Calculated properties

Calculations on a-Al2O3–GeO2–SiO2–B2O3 (56.1 mol% Al2O3, 22.8 mol% GeO2, 14.6 mol% SiO2, 6.5 mol% B2O3) with r2SCAN+rVV10 (remark: a learned potential made the glass) yield a density of 3.26 g/cm³.
With r²SCAN, we obtain for amorphous Fe68Zr20Co12 (remark: a learned potential made the glass) a density of 7.54 g/cm³.
Calculations on a-Ge5Sb31Te41S23 (at.%) with r2SCAN+rVV10 (remark: a learned potential made the glass) yield a density of 5.197 g/cm³, a Young's modulus of 22.458 GPa, a mean coordination of 2.593, a mean bond length of 2.711 Å and a formation energy of -0.071 eV/atom.
Calculations on a-HfO2–La2O3 (67.5 mol% HfO2, 32.5 mol% La2O3) with r2SCAN+rVV10 (remark: a learned potential made the glass) yield a density of 7.75 g/cm³.
With r2SCAN+rVV10, we obtain for a-La2O3–ZrO2–Ta2O5 (31.5 mol% La2O3, 46.2 mol% ZrO2, 22.3 mol% Ta2O5) (remark: a learned potential made the glass) a density of 6.74 g/cm³.
Calculations on a-SiO2–Al2O3 (83 mol% SiO2, 17 mol% Al2O3) with a learned potential yield a density of 2.320 g/cm³, a number density of 69.454 atoms/nm³ and a mean coordination of the cations of 4.041.
With r2SCAN+rVV10, we obtain for a-HfO2–PbO (93 mol% HfO2, 7 mol% PbO) (remark: a learned potential made the glass) a density of 9.44 g/cm³.
With r²SCAN, we obtain for Fe65Hf15P20 metallic glass (at.%) (remark: a learned potential made the glass) a density of 8.751 g/cm³, a mean coordination of 12.09, a mean bond length of 2.645 Å and a formation energy of -0.266 eV/atom.